First-principles data

the gas-phase reaction Al(iPr-amd)Cl2 → AlCl2 + iPr-amd (iPr-amd: N,N'-diisopropylacetamidinate) was studied in a collision-limit estimate on ωB97M-V//PBE0-D3(BJ) with Lindemann falloff (remark: not checked against measurements), where its log10 of the upper limit to the rate constant in s⁻¹ at 300 °C in 100 Pa of N2 equals -28.2.
Within a collision-limit estimate on ωB97M(2)//PBE0-D3(BJ) with Lindemann falloff, the gas-phase reaction BHCl2 → BHCl + Cl (remark: not checked against measurements) is found to have a log10 of the upper limit to the rate constant in s⁻¹ at 300 °C in 100 Pa of N2 of -33.6.
Within a collision-limit estimate on CCSD(T)//PBE0-D3(BJ) with Lindemann falloff, the gas-phase reaction Al(acac)(CH3)2 → Al(acac)(CH3) + CH3 (acac: acetylacetonate) (remark: not checked against measurements) is found to have a log10 of the upper limit to the rate constant in s⁻¹ at 300 °C in 100 Pa of N2 of -10.9.
the gas-phase reaction Sc(MeCp)3 → Sc(cyclo[C(CH2)CHCHCHCH])(MeCp) + cyclo[C(CH3)CHCH2CHCH] was studied in transition-state theory on ωB97M(2)//PBE0-D3(BJ) with Lindemann falloff (remark: the same calculation in ωB97M-V missed its lab check on main-group rates; the saddle lies below the separated products; a bond opens before this saddle, over an unknown barrier), where its log10 of the upper limit to the rate constant in s⁻¹ at 300 °C in 100 Pa of N2 equals -4.7.